* SiO2 on Si(001), added B atom (bonded to 1 H at 1.39 Å and 3 Si at 2.06 to 2.07 Å; 3.9 Å into the Si from the interface) at B on Si's site with added H (charge 0; 3.5 Å into the Si from the interface) in a stack: HSE06 ΔSCF (remark: atoms' shifts narrowly missed their lab check; one small model of the interface) B 1s peak position in binding energy (zero at the Si VBM, one-point experimental calibration) 188.38 eV